molybdenum monophosphide in P-6m2, structure type WC, shear plane (10-10), shear direction [-12-10], other σ<sub>ij</sub> = 0 / r²SCAN / Mo-P bond length (most elongated bond of this type) under a shear strain of 0%: 2.453 Å / Mo-P bond length (most elongated bond of this type) under a shear strain of 1.4%: 2.458 Å / Mo-P bond length (most elongated bond of this type) under a shear strain of 3.5%: 2.464 Å / Mo-P bond length (most elongated bond of this type) under a shear strain of 7%: 2.475 Å / Mo-P bond length (most elongated bond of this type) under a shear strain of 10.5%: 2.486 Å / Mo-P bond length (most elongated bond of this type) under a shear strain of 14%: 2.497 Å